First-principles data

LT-TiPtGe, +1.6% equibiaxial strain in (001), other strain components zero | PBE+SOC | theoretical lowest direct bandgap 1.517 eV
ordered W$_{0.25}$Mo$_{0.75}$SSe in P3m1, +2% (0001) biaxial strain | r²SCAN+D3(BJ) | theoretical lowest direct bandgap 0.771 eV
CuAu-ordered Ga$_{0.5}$Al$_{0.5}$N, +3% (110) biaxial strain | PBEsol+D3 | theoretical lowest direct bandgap 2.430 eV
A-type Y$_2$O$_3$ | GW (G₀W₀@PBE) | theoretical lowest direct bandgap 5.705 eV [measured: Y2O3 (Ia-3): band gap 5.6 eV (approximate value)]